Simulation summary

formula	symmetry	method	remark	E_f [eV atom⁻¹]	experimental value
ZrGe	Fm-3m, cubic	RPA@r2SCAN	-	-0.76	-
PbGe3	R3m, rhombohedral	r2SCAN meta-GGA	-	0.18	-
In2Al2GaP4As	Imm2, orthorhombic	DFT (PBEsol)	-	-0.37	-
Mg3ZnN	Pm-3m, cubic	SevenNet-0 (machine-learned potential)	-	-0.32	-
MoWGe4	Cmmm, orthorhombic	HSE06 hybrid DFT	-	-0.06	-
Al3GaAs2Sb2	C2, monoclinic	MACE-MPA-0 (machine-learned potential)	-	-0.29	-
AgZn2AlS4	I-42m	optB88-vdW	doubtful: it includes the strain energy of another functional's geometry	-0.94	-
Ta3NbAs4	C2, monoclinic	r2SCAN meta-GGA	-	-0.68	-
ZrTaVSi6	P2	SCAN	-	-0.41	-
CaO	Pm-3m	SCAN	-	-2.82	CaO (rock-salt, Fm-3m): formation enthalpy = -151.9 kcal/mol, or -3.294 eV/atom (298 K)
NaSr2NSe	P4/mmm, tetragonal	r2SCAN meta-GGA	-	-1.14	-
La2CoCuC	P4/mmm, tetragonal	optB88-vdW	doubtful: it includes the strain energy of another functional's geometry	-0.29	-
WTlOBr4	C2/m, monoclinic	HSE06 hybrid DFT	doubtful: it includes the strain energy of another functional's geometry	-0.96	-
TaRu3In2	P4/mmm, tetragonal	MS-B86bl	-	-0.21	-
InAl4Sb5	R3m	DFT (PBEsol)	-	-0.10	-
TaNbGaB	Cm, monoclinic	r2SCAN meta-GGA	-	-0.51	-